DFT results

We ran LDA on the (001) surface plane of Ti5O2 (C2/c) (13.4 Å thick film) (remark: doubtful: it includes the strain energy of another functional's geometry) and found that its specific surface energy is 2.4 J m⁻².
When S replacing Te (S_Te) (next to 1 Ge and 2 Sb) in a sheet of GeSbTe3 (16.7% S substitution) is calculated with GGA-PBEsol, the density of states within about 0.4 eV of the Fermi energy is 0.465 states/eV per atom.
When a neutral Ge vacancy (site 3 of 6) in Sn2Ge6SeTe7 (P1) (32-atom cell) is calculated with HSE, the calculated largest energy gap near the Fermi level is 0.503 eV and the calculated energy gap between occupied and unoccupied states is 0.000 eV.
We ran LDA on SrCaIn2Al2Se8 (P422) and found that its calculated bandgap is 1.4 eV.
When Ag replacing Ge (Ag_Ge) in orthorhombic CuGeO3 (Pmma) (1/8 substitution) is calculated with rVV10 (remark: not the ground state), the substitution energy is 5.3 eV.
We ran mBEEF on a neutral Se interstitial in Y4GeBiSe2 (P2/m) (32-atom cell, from the pure elements) (remark: doubtful: it includes the strain energy of another functional's geometry) and found that its energy of formation is 0.7 eV.
We ran BLYP on the (100) surface plane of La2Pd4P3 (I-4m2) (8.3 Å thick film) and found that its E_vac − E_F is 3.6 eV.
We ran PET-OMat-S (machine-learned potential) on a neutral Al vacancy (V_Al) in huntite-type YbAl3B4O12 (40 atoms per supercell, pure elements as reference) and found that its energy of formation is 12.8 eV.
When Zn replacing Al (Zn_Al) in TiRuRhAl (F-43m) (1/8 substitution) is calculated with r2SCAN+SOC, the density of states within about 0.4 eV of the Fermi energy is 0.229 states/eV per atom.
When a neutral Au vacancy (next to 9 Au and 1 Cu) in SrAu11Cu (P-1) (26-atom cell, from the pure elements) is calculated with PET-OMAD-S (machine-learned potential), the energy of formation is 0.8 eV.
We ran r²SCAN on neutral C in an interstitial position (C_i) in Zr3Ir2RhAl3 (P31m) (27 atoms per supercell, pure elements as reference) and found that its energy of formation is 0.9 eV.
We ran MACE-MPA-0 (machine-learned potential) on TaMo2C2 (C2/m) and found that its second-order elastic constant C44 is 111.6 GPa, its Poisson's ratio (Voigt–Reuss–Hill average) is 0.302, its polycrystalline P-wave velocity is 6.460 km/s, its transverse wave speed c_T in a polycrystalline solid is 3.442 km/s and its Θ_D (elastic) is 501.9 K.